Simulation summary

## Bi3AsS3 (P21/m, no. 11), (010)-oriented surface, 6.2 Å thick film
DFT-HSE06 results
surface energy per unit area: 0.5 J m⁻²

## Ti2TaNbAl12 (P4/mmm, no. 123), Hg dopant on an Al site (next to 8 Al and 4 Nb), 4.17% Hg-doped
DFT-PBEsol results
D(E) averaged from about 0.4 eV below to about 0.4 eV above EF: 0.355 states/eV per atom